First-principles data

Si(nPr)Cl3 adsorbed on Si(100)-(2×1), with one H on each dimer atom, coverage 0.85 per nm², intact by r²SCAN+rVV10 => smallest interatomic distance between non-bonded adsorbate H and surface H atoms 2.29 Å